DFT results

When Sr2Bi2Se7 [Imma] is calculated with HSE, the calculated bandgap energy is 0.00 eV.
When Ge1 Ni2 Si1 Y2 [P-6m2, no. 187] is calculated with HSE, the E_f is -0.81 eV per atom.
When Cu2 Hf2 Pd1 [I4/mmm, no. 139] is calculated with r²SCAN, the bulk modulus is 151 GPa.
We ran GGA-PBEsol on N3 W1 Y1 [R3c, no. 161] (uniaxial strain ∥ [11-20]: -1%) (remark: without LO-TO splitting) and found that its ω_max(Γ) is 976 cm⁻¹.
We ran r²SCAN on Cd2 Hg2 S1 Se1 Te2 [Amm2, no. 38] and found that its ω_max(Γ) of the simulation cell is 222.7 cm⁻¹ and its alloy formation enthalpy from the Amm2 parent compounds Hg4SSeTe2 and Cd4SSeTe2 is 4.995 meV per atom.
We ran r²SCAN on Ag1 Cu2 Pt4 Ti3 [Pmmm, no. 47] and found that its volume is 14.8 Å³ per atom.
We ran PET-OMat-S (machine-learned potential) on Be2Cd2SeTe3 [Amm2] and found that its G_Hill is 22.12 GPa, its Hill-averaged Young's modulus is 57.27 GPa, its Hill-averaged Poisson ratio is 0.295, its longitudinal wave speed cL in a polycrystal is 3.775 km/s, its polycrystalline shear wave velocity is 2.037 km/s and its Debye temperature from elastic constants is 224.4 K.
When Nb2 Ta1 Ti1 [F-43m, no. 216] (fixed TiTaW2 cell) is calculated with GGA-PBEsol, the N(E) within ~0.2 eV of EF is 1.635 states/eV per atom, the mean magnitude of the group velocity on the Fermi surface is 4.432 10⁵ m/s, the isotropically averaged Drude plasma energy is 8.423 eV and the bulk resistivity × MFP, directional mean is 3.792 10⁻¹⁶ Ω m².
When Ag1 Al1 Zr1 [P-6m2, no. 187] (uniaxial strain ∥ [0001]: -1.5%) is calculated with DFT-LDA, the N(E) within ~0.2 eV of EF is 0.738 states/eV per atom and the mean magnitude of the group velocity on the Fermi surface is 3.451 10⁵ m/s.
We ran GGA-PBEsol on HfZn2Sb [I-4m2] and found that its elastic stiffness constant C13 is 61.81 GPa, its elastic stiffness constant C33 is 199.9 GPa, its elastic stiffness constant C44 is 70.57 GPa, its isotropically averaged Drude plasma energy is 4.508 eV, its basal-plane Drude plasma energy ħω_p is 4.864 eV and its ωp ∥ c is 3.697 eV.
We ran RPA@r²SCAN on Rb1 S2 Tl1 [P-6m2, no. 187] and found that its E_f is -0.79 eV per atom.
When AuCu4In2Sn [Pmm2] is calculated with r²SCAN+SOC (remark: doubtful: it includes the strain energy of another functional's geometry), the E_f is 0.04 eV per atom.
We ran GGA-PBEsol on LaY2TiO [P4/mmm] and found that its volume is 22.0 Å³ per atom.
We ran GGA-PBEsol on Br6 Ca1 La1 Na1 [P3, no. 143] (biaxially strained by -0.75% in the (11-20) plane) and found that its lowest optical phonon frequency at Γ (imaginary shown as negative) is 45.75 cm⁻¹, its direction-averaged optical dielectric constant is 4.302 and its direction-averaged n(0) is 2.074.
When S1 Zn1 [P3m1, no. 156] (biaxially strained by -1% in the (11-20) plane) is calculated with HSE, the calculated bandgap energy is 3.43 eV. Experiment gives unstrained S1 Zn1 (zincblende, F-43m) a band gap of 3.8 eV (direct).
We ran HSE on I3 In2 Na1 [Immm, no. 71] (-4.5% (010) biaxial strain, out-of-plane dimension fixed) and found that its calculated bandgap energy is 1.80 eV.